Within r²SCAN, interstitial Cu diffusion in GaSb (path: the lowest for long-range travel, charge +1) (remark: a rival form or path lies close; not checked against measurements) is found to have a migration volume (positive if pressure raises the barrier) of -4.1 Å³, a slope of the migration barrier with tensile biaxial strain in the (001) plane (minimum over orientations) of 13 meV/%, a slope of the migration barrier with tensile biaxial strain in the (001) plane (maximum over orientations) of 20 meV/%, a slope of the migration barrier with tensile strain under uniaxial stress along [110] (minimum over orientations) of 6 meV/% and a slope of the migration barrier with tensile strain under uniaxial stress along [110] (maximum over orientations) of 11 meV/%. Within r²SCAN, interstitial Pt diffusion in sapphire (Al$_{2}$O$_{3}$) (path: the lowest for long-range travel, charge 0) (remark: depends on the cell's size; a rival form or path lies close; not checked against measurements) is found to have a migration volume (positive if pressure raises the barrier) of -0.7 Å³, a slope of the migration barrier with tensile biaxial strain in the (001) plane of -41 meV/%, a slope of the migration barrier with tensile strain under uniaxial stress along [100] (minimum over orientations) of -60 meV/% and a slope of the migration barrier with tensile strain under uniaxial stress along [100] (maximum over orientations) of 22 meV/%. Within HSE, Sc-vacancy-assisted migration of Sc-site Zn in cubic Sc$_{2}$O$_{3}$ (path: the lowest for long-range travel, charge -4) (remark: the pair may not be bound; a rival form or path lies close; not checked against measurements) is found to have a migration volume (positive if pressure raises the barrier) of 1.5 Å³, a slope of the migration barrier with tensile biaxial strain in the (001) plane (minimum over orientations) of -113 meV/%, a slope of the migration barrier with tensile biaxial strain in the (001) plane (maximum over orientations) of 75 meV/%, a slope of the migration barrier with tensile strain under uniaxial stress along [110] (minimum over orientations) of -83 meV/% and a slope of the migration barrier with tensile strain under uniaxial stress along [110] (maximum over orientations) of 64 meV/%.